Calculated properties

Within ωB97X-D3(BJ), the gas-phase reaction HN(CH3)2 + SiF(OSiH3)3 → HF + Si(OSiH3)3(N(CH3)2) (second reactant: a molecular model of a fluoride; surface modeled: silica) is found to have a ΔrS(298 K, 1 bar) of -19.1 J/(mol K) and a zero-point vibrational energy contribution to the heat of reaction of -8.8 kJ/mol.

the gas-phase reaction HfCl4 + SiH3NHSiH3 → Hf(N(SiH3)2)Cl3 + HCl (second reactant: a molecular model of an imide bridge; surface modeled: silicon nitride) was studied in ωB97X-D3(BJ), where its ΔrS(298 K, 1 bar) equals -27.1 J/(mol K) and its zero-point vibrational energy contribution to the heat of reaction equals -9.1 kJ/mol.

the gas-phase silylation reaction BBr3 + Si2H6 → BBr2SiH3 + SiH3Br was studied in ωB97X-D3(BJ), where its ΔrS(298 K, 1 bar) equals 30.5 J/(mol K) and its zero-point vibrational energy contribution to the heat of reaction equals 2.3 kJ/mol.

Within ωB97X-D3(BJ), the gas-phase oxidative addition Rh(EtCp)(CO) + Si2H6 → Rh(EtCp)(SiH3)2(CO) is found to have a ΔrS(298 K, 1 bar) of -183.6 J/(mol K) and a zero-point vibrational energy contribution to the heat of reaction of 13.4 kJ/mol.

the gas-phase abstraction Al(C2H5)3 + OH → Al(C2H4)(C2H5)2 + H2O was studied in ωB97X-D3(BJ), where its ΔrS(298 K, 1 bar) equals 0.2 J/(mol K) and its zero-point vibrational energy contribution to the heat of reaction equals 1.6 kJ/mol.

the gas-phase reaction Si(CH3)3(N(CH3)2) + Si(CH3)(OSiH3)3 → Si(CH3)4 + Si(OSiH3)3(N(CH3)2) (second reactant: a molecular model of a methyl; surface modeled: a low-k organosilicate) was studied in ωB97X-D3(BJ), where its ΔrS(298 K, 1 bar) equals -8.8 J/(mol K) and its zero-point vibrational energy contribution to the heat of reaction equals -0.2 kJ/mol.

the gas-phase ligand exchange MoCp(CO)2(NO) + AlCl3 → MoCl(CO)2(NO) + AlCpCl2 was studied in ωB97X-D3(BJ), where its ΔrS(298 K, 1 bar) equals 28.1 J/(mol K) and its zero-point vibrational energy contribution to the heat of reaction equals -1.9 kJ/mol.

Within ωB97X-D3(BJ), the gas-phase abstraction Ir(EtCp)(chd) + OH → Ir(cyclo[C(CH2CH2)CHCHCHCH])(chd) + H2O (chd: 1,3-cyclohexadiene) is found to have a ΔrS(298 K, 1 bar) of 13.0 J/(mol K) and a zero-point vibrational energy contribution to the heat of reaction of -6.1 kJ/mol.